First-principles data

CoPtBe₂ (space group Fm3̄m, No. 225) by phonons alone in r²SCAN, at 300 K → r2SCAN electron mean free path at 300 K 31.9 nm